DFT results

At the PBEsol ΔSCF on r²SCAN geometries level, a complex of nitrogen incorporated on the oxygen sublattice and silicon incorporated on the yttrium sublattice (N$_{O}$–Si$_{Y}$) in cubic Y$_2$O$_3$ (Ia-3) (charge -2, on the Y site with 6 O at 2.25 to 2.33 Å, atom: Y with 5 O at 2.24 to 2.38 Å, 1 N at 2.40 Å and 1 Si at 2.89 Å, 2.4 Å from the defect) (remark: such values missed their lab check, which had only other elements) shows an yttrium 3d core-electron binding energy minus its value at the same site in the defect-free lattice of -1.05 eV and an Y 3d binding energy minus its site-averaged value in the defect-free lattice of -1.07 eV.